Computed values

an O vacancy with added 2 H near the interface of amorphous HfO2 on amorphous SiO2, 5.5 Å into the amorphous HfO2 from interface 1 by r²SCAN (remark: one site in one model; a metastable level in HSE06; the same calculation in HSE06 missed its lab check) -> +2/+1 CTL referenced to the VBM of amorphous HfO₂ 4.06 eV, +1/0 CTL referenced to the VBM of amorphous HfO₂ 1.61 eV